Calculated properties

At the PBEsol level, the (100) surface of Ni2GeSi [Pmn21] (10.1 Å film) shows an average nearest-neighbour interatomic distance of 2.277 Å, a slab thickness d between the centres of the outermost atoms of 8.534 Å and a closest atom–atom distance of 2.223 Å.
As measured, Ti (phase not stated) has a mean surface energy of 1.7 J/m² (high temperature, printed temperature unit doubtful). According to PET-MAD-S 1.6 (machine-learned potential), omega-phase titanium(0001) surface (film 3.7 angstroms in thickness) has a surface formation energy of 2.09 J/m^2.
According to r2SCAN, Si substituting for As (site 3 of 3) in a sheet of Ge2AsP (16.7% Si) (remark: doubtful) has an ionisation energy of 5.68 eV.
According to r2SCAN+rVV10, wurtzite gallium nitride(10-10) surface (film 5.5 angstroms in thickness) (remark: doubtful: it includes the strain energy of another functional's geometry) has a surface formation energy of 1.93 J/m^2.
According to PBEsol, YTaMoW3 [No. 160] has a formation enthalpy of 0.10 eV atom⁻¹.
At the LDA+SOC level, a free-standing 2D crystal of HfSeTe [No. 156] (2 ML) (remark: doubtful) shows a work function of 5.09 eV.
At the PBE level, CsRbY2Cd2N4 [P222] (remark: doubtful: it includes the strain energy of another functional's geometry) shows a RbYCdN2–CsYCdN2 mixing energy (P222 endmembers as reference) of 4.097 meV atom⁻¹.
According to PBE, Hf3O8(010) surface [No. 65] (film 11.2 angstroms in thickness) has a work function of 6.81 eV.